According to LDA (VWN), ordered ZnS0.75Se0.25 (P-4m2) has a computed Eg^dir of 1.596 eV. According to PBEsol, ordered YGa0.5Al0.5N2 (I-4) has a V/N of 12.8 Å^3/atom. According to HSE06, BaCdO2 (P3_121) (remark: doubtful) has a hole effective mass (harmonic mean over directions) of 3.677 m₀. According to r2SCAN, thorium nitride bromide (ThNBr) (P4/nmm) has a relative permittivity εr (electronic contribution, averaged over directions) of 5.383, a directionally averaged long-wavelength refractive index of 2.320 and a birefringence n∥ − n⊥ relative to the optic axis of -0.245. According to PBEsol, SnGe (R-3m) (at 0.5 GPa) has a V/N of 28.5 Å^3/atom. At the HSE06 level, Au3SrZn2 (P6/mmm) (remark: doubtful: it includes the strain energy of another functional's geometry) shows a formation energy from the elements of -0.45 eV atom⁻¹. According to SevenNet-0 (machine-learned potential), ThCr2Si2-type As2Rh2Sr has a V/N of 20.8 Å^3/atom. According to HSE06, Pt4ZnGa3Ge4 (P-43m) has a computed VBM–CBM gap of 0.00 eV.